When the (10-10) surface of rhombohedral Nb2CN (R-3m) (3.6 Å film) is calculated with GGA-PBEsol, the work function is 3.54 eV. We ran SevenNet-0+D3(BJ) (machine-learned potential) on a Sn substitutional on In in rhombohedral ordered In0.5Ga0.5AlO3 (R3) (1 in 4) and found that its substitution energy is 0.44 eV. When a neutral Al vacancy defect (site 2 of 6) in monoclinic Al6N5P (Cm) (36-atom cell, from the pure elements) is calculated with SCAN (remark: doubtful: it includes the strain energy of another functional's geometry), the E_form is 2.03 eV. We ran PET-MAD-S 1.6 (machine-learned potential) on monoclinic Cs2LiGaH5F (Cm) and found that its formation energy per atom is -0.73 eV per atom. We ran GGA-PBE on rock-salt PbTe (Fm-3m) and found that its calculated energy band gap is 0.83 eV. In the lab, it shows a band gap of 0.29 eV (cubic, 300 K). When the (1 0 0) surface of tetragonal GaAl2PAs2 (I-4m2) (6.0 Å film) is calculated with GGA-PBE, the electron affinity χ is 4.97 eV. We ran HSE06@PBE on the (10-10) surface of alpha-quartz silicon dioxide (11.6 Å film) and found that its ionization potential (IP) is 8.79 eV. In experiments on SiO2 (amorphous), the ionisation energy is 9.4 eV. When the (0 1 0) surface of monoclinic Sc2AlN3 (C2/c) (9.3 Å film) is calculated with GGA-PBEsol, the ionization potential (IP) is 4.06 eV. We ran r²SCAN on NaAgSc2TeSe3 (Pmmm) (remark: doubtful: the cell and its end members may not have kept one structure) and found that its mixing energy relative to NaAgSc2Te4 and NaAgSc2Se4 in the P4/mmm structure is 28.75 meV/atom. We ran MACE-MPA-0 (machine-learned potential) on the (0 1 0) surface of monoclinic GST-225 (Cm) (6.1 Å film) and found that its specific surface energy is 0.08 J m-2. When a neutral O vacancy defect (next to 5 Mg and 1 Zn) in monoclinic ordered Mg0.6Zn0.4O (C2/m) (30-atom cell) is calculated with PBE0@PBE, the calculated largest eigenvalue gap in the neighborhood of the Fermi level is 4.193 eV and the calculated occupied-unoccupied gap is 4.193 eV. We ran HSE03 on the (11-20) surface of Mg2SSe (R-3m) (9.4 Å film) and found that its calculated energy band gap is 1.76 eV.